Simulation summary

We ran r2SCAN on S diffusing interstitially in Al2Cu in I4/mcm (at the highest saddle for diffusion in three dimensions, S next to 4 Al and 2 Cu, host Al displaced off the lattice sites) and found that its closest S-Al contact is 2.20 Å, its closest S-Cu contact is 2.24 Å, its S offset from the closest perfect-lattice Al position (a vacancy) is 1.43 Å and its S jump distance is 4.24 Å.
When S on the Al site at the Σ5 (310)[001] symmetric tilt grain boundary of L1_2 Al3Sc (0.95 solute atoms per nm²) is calculated with r2SCAN, the min. S-Al interatomic distance, d_min is 2.29 Å, the min. S-Sc interatomic distance, d_min is 2.58 Å and the change in grain boundary normal expansion with respect to the clean boundary is 0.05 Å.